Simulation summary

CaPt6B2 (P6/mmm), at 4.5 GPa by PBEsol+SOC => V/N 16 Å³/atom